Simulation summary

Task: estimate the r²SCAN+rVV10 result for a single adatom of Au at a step of type A (square microfacet) on Ag(111).
Answer: d(Ag)_min at the bottom of the step 2.72 Å, qB at the foot of the step -0.34 e and absolute Hirshfeld spin moment at the foot of the step 0.00 Bohr magnetons